| Compound | System | Functional | Remark | Defect formation energy at the electrode's EF, with hcp Mg and hcp Hf as reservoirs [eV] |
|---|---|---|---|---|
| Mg_Hf in an amorphous-HfO2 stack with TiN(001) electrodes on both sides | 2.4 Å from the electrode's outer plane at interface 1, at a site bonded to 1 N + 5 O, 8.6×10¹³ per cm² | HSE06 | one site in one model; a hybrid's energy for a metal is a doubtful reference; not checked against measurements | 0.71 |